Simulation summary

Calculations on the second transition state in the aqueous cleavage of the B-O bond of B(OH)2-OSi(OH)3 (a cluster model of borosilicate glass) by HF2⁻ (6 further explicit waters, etchant at 1 mol/L, associative path; at this point: H transfer) with B3LYP-D4/C-PCM yield a B(central)–O(leaving) bond length of 1.537 Å and an imaginary frequency magnitude of 204 cm^-1.